* α-cristobalite SiO$_{2}$(101) with 4.9 Q3 silanols (single Si-OH) per nm², reaction O-Zr(NMe2)3* → O-Zr(NMe2)(NMeCH2)* + HNMe2 (hydrogen transfer between ligands; following O-H* + Zr(NMe2)4 → O-Zr(NMe2)3* + HNMe2; the grafted Zr is bonded to one O and one OH of the surface), in-plane supercell area 1.63 nm²: r2SCAN+rVV10 (remark: not checked against measurements; other bonds change too) reaction energy (to the separated products) 0.90 eV, reaction energy (to the adsorbed products, before desorption) 0.30 eV, desorption energy of the gaseous product 0.60 eV